First-principles data

1. HNi<sub>4</sub>Ti [#123]: r2SCAN meta-GGA density ρ 8.11 g cm⁻³, E<sub>compound</sub> − E<sub>competing</sub> phases 17 meV/atom, cohesion energy 4.57 eV per atom, total DOS at the Fermi energy 0.16 per eV per atom
2. Al<sub>3</sub>BS<sub>6</sub> [#14]: r2SCAN meta-GGA density ρ 2.05 g cm⁻³, cohesion energy 4.49 eV per atom
3. Hf<sub>3</sub>Ir<sub>2</sub>Os<sub>4</sub>Sc<sub>3</sub> [#164]: r2SCAN meta-GGA density ρ 14.99 g cm⁻³, E<sub>compound</sub> − E<sub>competing</sub> phases 21 meV/atom, cohesion energy 7.33 eV per atom, total DOS at the Fermi energy 0.17 per eV per atom
4. Nb<sub>2</sub>ZnZr<sub>2</sub> [#123]: r2SCAN meta-GGA density ρ 7.49 g cm⁻³, E<sub>compound</sub> − E<sub>competing</sub> phases 17 meV/atom, cohesion energy 5.24 eV per atom, total DOS at the Fermi energy 0.89 per eV per atom
5. Al<sub>3</sub>N<sub>4</sub>Y [#8]: r2SCAN+rVV10 density ρ 3.86 g cm⁻³, E<sub>compound</sub> − E<sub>competing</sub> phases 282 meV/atom, cohesion energy 5.83 eV per atom
6. AgAlF<sub>5</sub>OTl [#74]: r2SCAN+rVV10 density ρ 5.62 g cm⁻³, E<sub>compound</sub> − E<sub>competing</sub> phases 58 meV/atom, cohesion energy 4.27 eV per atom
7. Na<sub>7</sub>SSeY [#156]: r2SCAN meta-GGA density ρ 1.76 g cm⁻³, E<sub>compound</sub> − E<sub>competing</sub> phases 59 meV/atom, cohesion energy 2.49 eV per atom, total DOS at the Fermi energy 0.34 per eV per atom
8. Cd<sub>2</sub>FeNbO<sub>6</sub> [#146]: r2SCAN+U density ρ 6.63 g cm⁻³, E<sub>compound</sub> − E<sub>competing</sub> phases 26 meV/atom
9. CrLaOS<sub>2</sub> [#62]: r2SCAN meta-GGA density ρ 5.09 g cm⁻³, E<sub>compound</sub> − E<sub>competing</sub> phases -26 meV/atom, cohesion energy 5.52 eV per atom
10. KN<sub>11</sub>Si<sub>2</sub>Sr<sub>2</sub>V<sub>4</sub> [#100]: r2SCAN meta-GGA density ρ 3.76 g cm⁻³, E<sub>compound</sub> − E<sub>competing</sub> phases 56 meV/atom, cohesion energy 5.38 eV per atom
11. Ga2SnTe4 [I4]: r2SCAN+rVV10 density ρ 5.80 g cm⁻³, cohesion energy 3.11 eV per atom
12. AlBS<sub>3</sub> [#9]: r2SCAN meta-GGA density ρ 2.27 g cm⁻³, E<sub>compound</sub> − E<sub>competing</sub> phases 104 meV/atom, cohesion energy 4.50 eV per atom
13. Rh<sub>2</sub>Te [#139]: r2SCAN meta-GGA density ρ 9.99 g cm⁻³, E<sub>compound</sub> − E<sub>competing</sub> phases 96 meV/atom, total DOS at the Fermi energy 0.46 per eV per atom
14. AlAs<sub>4</sub>AuSi<sub>2</sub> [#82]: r2SCAN meta-GGA density ρ 5.44 g cm⁻³, E<sub>compound</sub> − E<sub>competing</sub> phases 81 meV/atom, cohesion energy 3.65 eV per atom
15. PdTl [#194]: r2SCAN meta-GGA density ρ 13.01 g cm⁻³, E<sub>compound</sub> − E<sub>competing</sub> phases 169 meV/atom, cohesion energy 3.17 eV per atom, total DOS at the Fermi energy 0.60 per eV per atom
16. KN<sub>8</sub>Si<sub>4</sub>TaW [#25]: r2SCAN meta-GGA density ρ 5.88 g cm⁻³, E<sub>compound</sub> − E<sub>competing</sub> phases 21 meV/atom, cohesion energy 6.07 eV per atom
17. TiNbB4 [P6/mmm]: DFT (PBEsol) density ρ 5.84 g cm⁻³, E<sub>compound</sub> − E<sub>competing</sub> phases -4 meV/atom, total DOS at the Fermi energy 0.24 per eV per atom
18. Ca<sub>4</sub>CdO<sub>5</sub> [#87]: r2SCAN meta-GGA density ρ 4.31 g cm⁻³, E<sub>compound</sub> − E<sub>competing</sub> phases 0 meV/atom, cohesion energy 5.20 eV per atom
19. H<sub>4</sub>Mg<sub>3</sub>O [#156]: r2SCAN meta-GGA density ρ 1.76 g cm⁻³, E<sub>compound</sub> − E<sub>competing</sub> phases 61 meV/atom, cohesion energy 3.05 eV per atom
20. Cr3Si-type triniobium aluminide: r2SCAN meta-GGA density ρ 7.29 g cm⁻³, E<sub>compound</sub> − E<sub>competing</sub> phases 37 meV/atom, cohesion energy 5.95 eV per atom, total DOS at the Fermi energy 1.65 per eV per atom [experimental value: density 7.29 g/cm³]
21. ScAlTiO5 [Amm2]: r2SCAN meta-GGA density ρ 3.67 g cm⁻³, E<sub>compound</sub> − E<sub>competing</sub> phases 37 meV/atom, cohesion energy 6.77 eV per atom
22. gadolinium oxide [#167]: r2SCAN meta-GGA density ρ 7.87 g cm⁻³, E<sub>compound</sub> − E<sub>competing</sub> phases 49 meV/atom, cohesion energy 6.99 eV per atom [experimental value: Gd2O3 (cubic D5_3, Ia-3): density 7.407 g/cm³]
23. Ni2PtGeO6 [R3]: r2SCAN+U density ρ 8.03 g cm⁻³, E<sub>compound</sub> − E<sub>competing</sub> phases 92 meV/atom
24. sodium indate [#166]: r2SCAN+rVV10 density ρ 5.78 g cm⁻³, E<sub>compound</sub> − E<sub>competing</sub> phases -183 meV/atom, cohesion energy 4.29 eV per atom
25. AsSeY<sub>2</sub> [#166]: r2SCAN meta-GGA density ρ 5.65 g cm⁻³, E<sub>compound</sub> − E<sub>competing</sub> phases -7 meV/atom, cohesion energy 5.40 eV per atom, total DOS at the Fermi energy 0.34 per eV per atom
26. Ti7Ta4N12 [C2/m]: r2SCAN meta-GGA density ρ 8.73 g cm⁻³, cohesion energy 6.98 eV per atom, total DOS at the Fermi energy 0.292 per eV per atom
27. LaMg2TaN4 [P3121]: DFT (PBEsol) density ρ 6.07 g cm⁻³, E<sub>compound</sub> − E<sub>competing</sub> phases 76 meV/atom
28. Ti4VB4C3 [P-3m1]: r2SCAN meta-GGA density ρ 4.87 g cm⁻³, E<sub>compound</sub> − E<sub>competing</sub> phases 31 meV/atom, cohesion energy 6.87 eV per atom, total DOS at the Fermi energy 0.25 per eV per atom
29. AlOZr<sub>6</sub> [#148]: r2SCAN meta-GGA density ρ 6.18 g cm⁻³, E<sub>compound</sub> − E<sub>competing</sub> phases 89 meV/atom, cohesion energy 5.90 eV per atom, total DOS at the Fermi energy 0.87 per eV per atom
30. InNaTe<sub>2</sub> [#72]: r2SCAN+rVV10 density ρ 5.27 g cm⁻³, cohesion energy 2.93 eV per atom
31. CuBe2BS4 [Pmn21]: r2SCAN+rVV10 density ρ 3.23 g cm⁻³, E<sub>compound</sub> − E<sub>competing</sub> phases 6 meV/atom, cohesion energy 4.65 eV per atom
32. Al<sub>3</sub>GeLiSb<sub>2</sub> [#44]: r2SCAN meta-GGA density ρ 3.93 g cm⁻³, E<sub>compound</sub> − E<sub>competing</sub> phases 29 meV/atom, cohesion energy 3.32 eV per atom